We ran r²SCAN ΔSCF on r²SCAN+rVV10 geometries on a surface Al atom (bonded to 6 Ni and 3 Al, and to F of the adsorbate; 0.1 Å above the adsorbate-free surface's top heavy atom) beside reacted ClF3 (split into Cl (on Al and Ni) and 3 × F (on Al)) on bare (110) face of NiAl (adsorbate coverage of 1.08 per nm²) (remark: its lab check passed, but had no case like this; other products may be lower) and found that its ΔBE(Al 2p3/2) vs. the substrate peak is 0.47 eV, its Al 2p3/2 XPS shift due to initial-state effects, measured from the substrate's own peak is 0.55 eV and its Al 2p3/2 final-state shift vs. the substrate line is -0.08 eV.
When the dissociation of adsorbed BH2 into adsorbed BH and H on Rh(211) is calculated with harmonic transition-state theory on r²SCAN+rVV10//rev-vdW-DF2 (remark: the same calculation in rev-vdW-DF2 missed its lab check on barriers; the slab's lower magnetic state isn't used), the log10(kf/s⁻¹) at 200 °C is 12.9, the log10(kf/s⁻¹) at 300 °C is 12.9, the log10(kf/s⁻¹) at 400 °C is 13.0 and the log10 of the site-normalized backward rate constant in s⁻¹ at unit coverages, 300 °C is 7.9.
We ran binary-encounter-Bethe (BEB) theory on Hartree-Fock orbitals with an ωB97M-V threshold on gaseous Mg(OH) (name: hydroxomagnesium) (remark: not checked against measurements) and found that its σ_max (total electron-impact ionization) is 5.05 Å² and its electron energy at the ionization cross section maximum is 58 eV.
We ran r²SCAN on HSE06 geometries on the point defect Mo_i in monoclinic hafnium oxide (charge +1, spin 1/2, about C1 symmetry, nucleus: O with 3 Hf at 2.12 to 2.21 Å and 1 Mo at 2.15 Å, 2.15 Å from the atom with the most spin) and found that its oxygen-17 quadrupole coupling constant (QCC) is -2.44 MHz and its net unpaired spin inside the atomic Voronoi polyhedron is 0.024 electrons.
When gaseous AlMe2(OCH2CF3) is calculated with PBE0-D3(BJ), the total dipole moment is 2.27 D, the HOMO energy level is -7.87 eV, the calculated energy difference between the LUMO and the HOMO is 7.32 eV, the ZPE is 312.0 kJ mol⁻¹, the S°(298 K) is 461 J/(mol K) and the harmonic vibrational frequency of the most intense IR band is 1221 cm-1.
We ran transition-state theory on optB88-vdW//r²SCAN+rVV10 on the reaction Mo(C6H6)(C6H6·H)* + H2 → MoH(C6H6)* + C6H6·H2 on amorphous SiO2 with 4.1 OH per nm², carrying the product of O-H* + Mo(C6H6)2 → O-Mo(C6H6)(C6H6·H)* (1.45 nm² surface unit cell, gas-phase pressure of 10 Pa) (remark: not checked against measurements; a lower path may exist; one patch of a glass that a learned potential made; the precursor's own reaction is doubtful; the saddle covers only part of the step; the slab has a lower form) and found that its log10 of the net rate per site in s⁻¹ at 150 °C, for this reaction in the absence of competing ones is -13.0, its log10 of the net rate per site in s⁻¹ at 250 °C, for this reaction in the absence of competing ones is -9.0, its log10 of the net rate per site in s⁻¹ at 350 °C, for this reaction in the absence of competing ones is -6.3 and its log10 of the net rate per site in s⁻¹ at 450 °C, for this reaction in the absence of competing ones is -4.5.
When an In atom (neighbours O at 2.06, 2.10, 2.12, 2.27, 2.32 and 2.58 Å; nearest metal Zn at 2.97 Å; 3.65 Å from the defect) at interstitial H (charge 0; as H on metal; nearest metals Zn at 1.8 Å, Zn at 1.8 Å, Ga at 2.5 Å, Zn at 2.9 Å and Zn at 3.0 Å) in amorphous multicomponent oxide with In, Ga and Zn cations in a mole ratio of 1:1:2 is calculated with HSE06 on r²SCAN geometries (remark: a learned potential made the glass; the structure isn't a minimum in HSE06; this method's Ga and In couplings were 30 to 70% too small in two measured radicals; the isotropic part lacks core polarization; this form is never the stable one in HSE06), the ¹¹⁵In hyperfine tensor average (Axx + Ayy + Azz)/3 is -13.7 MHz, the smallest-magnitude principal value of the ¹¹⁵In hyperfine tensor is -13.2 MHz, the A_mid(¹¹⁵In) (hyperfine principal value of intermediate magnitude) is -13.7 MHz and the largest-magnitude principal value of the ¹¹⁵In hyperfine tensor is -14.1 MHz.
When the point defect As_Al in wurtzite aluminum nitride (P63mc) (q = +2, without phonon-carrier scattering, orientational average) is calculated with r²SCAN + T-matrix and Boltzmann transport (remark: this method missed its lab check on dopants that give free carriers; the defect's scattering is probably a little low), the κL at 300 K with 1 × 10¹⁷ defects/cm³ is 344 W/m-K, the κ_lat(300 K) at a defect concentration of 1×10¹⁸ cm⁻³ is 340 W/m-K, the lattice thermal conductivity κl (300 K, 1e19 defects/cm³) is 305 W/m-K, the 300 K lattice thermal conductivity at a defect density of 1E20 cm-3 is 180 W/m-K and the κ_lat(300 K) at a defect concentration of 1×10²¹ cm⁻³ is 64.4 W/m-K.
We ran BEEF-vdW on rescaled rev-vdW-DF2 geometries on a single Ge-for-Cu substitution 1.0 Å under the terminating Al plane of θ-CuAl2(001) (Ge displaced from the lattice site after relaxation) (remark: the same calculation in rev-vdW-DF2 missed its lab check on pure metals) and found that its substitutional formation energy E_form (Ge supplied by solid germanium, Cu removed to solid copper) is 0.48 eV and its segregation energy ΔE_seg referenced to a like site 3.5 Å beneath the surface (negative values favour this site) is -0.77 eV.
When interstitial B in diamond cubic Si (Fd-3m) (charge +1) is calculated with DFT-HSE06 (remark: from a small supercell, whose images affect the defect strongly), the on-site IFC of B (softest axis) is 7.0 eV/Å², the intermediate principal on-site spring constant k_mid of boron is 7.0 eV/Å² and the B self-force constant along the stiffest principal axis is 19.3 eV/Å².
When the reaction MoH2(EtCp)2(g) + 14 HCOOH(g) → Mo(s) + 28 CO(g) + 24 H2(g) is calculated with rev-vdW-DF2 (remark: this method missed its lab check, putting depositions too far uphill), the ΔE_rxn (electronic) is 35.53 eV, the reaction free energy at 200 °C with each gas at 1 bar is 4.93 eV, the reaction free energy at 300 °C with each gas at 1 bar is -0.18 eV and the reaction free energy at 400 °C with each gas at 1 bar is -5.32 eV.
We ran B2GP-PLYP-D3(BJ)//ωB97X-D3(BJ) on dissociative electron ionisation of an isolated P(NCO)3 molecule into P(NCO)2⁺, neutral NCO and 2 outgoing electrons (remark: not checked against measurements) and found that its thermochemical threshold at 0 K is 11.48 eV.